Calculated properties

When the (010) facet of Cs3Au2Br11 (P21/c, No. 14) (outermost layer Br, subsurface Cs, from the bulk band edges) is calculated with r2SCAN+rVV10, the ionization potential is 6.26 eV.